Q: What does RPBE//rev-vdW-DF2 give for the decomposition of chemisorbed or physisorbed AlH(CH3)2Cl to surface-bound Al(CH3)2Cl and H on Al/Co-terminated CoAl(110) (remark: this method puts whole depositions too far uphill)?
A: The reaction energy for separately adsorbed reactants and products is -0.35 eV.

Q: What does r2SCAN+rVV10//rev-vdW-DF2 give for the reaction cyclo[C(CH3)(SiCl2)CHCHCHCH]* → (MeCp)* + SiCl2* on Si-terminated ZrSi2(021) (axes c < a < b) (remark: not checked against measurements)?
A: The reaction energy for separately adsorbed reactants and products is -0.57 eV.

Task: estimate the rev-vdW-DF2 result for the reaction CH2CHCH2* + O* → CH2CCH2* + OH* on the Mo(111) surface (remark: not checked against measurements).
Answer: reaction energy for separately adsorbed reactants and products 0.53 eV

Task: estimate the r2SCAN+rVV10 result for the reaction [C6H6N]* + MoCl5 → Cl* + [C6H6N]MoCl4 at a full inhibitor layer of aniline (bound by aniline + OH* → C6H6N* + H2O; 2.7 per nm²), less one molecule per cell, on Mo native oxide, modeled as a-MoO3 with 4.1 OH/nm² (simulation cell cross-section 1.46 nm²) (remark: not checked against measurements; one patch of a glass that a learned potential made).
Answer: reaction energy from the separated reactants to the separated products -0.04 eV

Q: What does RPBE//rev-vdW-DF2 give for C2H5* → CH3* + CH2* on the Mo/N-terminated β-Mo2N(001) surface (remark: not checked against measurements)?
A: The reaction energy for separately adsorbed reactants and products is 0.15 eV.

Q: What does optB88-vdW//rev-vdW-DF2 give for the elementary step CCN* → CN* + C* on Al3Ti(110) with Al termination (remark: not checked against measurements)?
A: The reaction energy for separately adsorbed reactants and products is 1.19 eV.

Task: estimate the r2SCAN+rVV10//rev-vdW-DF2 result for the reaction TiCp(NH)Cl2* → TiCpCl2* + NH* on N/Ti-terminated TiN(100) (remark: this method puts whole depositions too far uphill).
Answer: reaction energy for separately adsorbed reactants and products 0.60 eV

Q: What does rev-vdW-DF2 give for the reaction Al(iPr-amd)(CH3)* → Al(iPr-amd)* + CH3* on Cu(111) (iPr-amd: N,N'-diisopropylacetamidinate) (remark: this method puts whole depositions too far uphill)?
A: The reaction energy for separately adsorbed reactants and products is 0.44 eV.